Calculated properties

Crystal	Symmetry	Functional	Result
LiCuPtO4	Imma	r²SCAN	dNN(Cu–O) 1.99 Å; dNN(Li–O) 2.00 Å; dNN(Pt–O) 2.01 Å
BaIn	Cmmm	r²SCAN	electric field gradient Vzz at Ba -2.22 ×10²¹ V/m²; asymmetry parameter of the electric field gradient at Ba 0.59; magnitude of the Ba quadrupole coupling constant 12.6 MHz; frequency of the uppermost Ba NQR line 6.68 MHz; electric field gradient Vzz at In -10.0 ×10²¹ V/m²; asymmetry parameter of the electric field gradient at In 0.71